Simulation summary

compound	space group	functional	r2SCAN volume at 300 K including vibrational effects [Å³/atom]
Zr15WO9N16	R3	r2SCAN, at 300 K with vibrations	12.84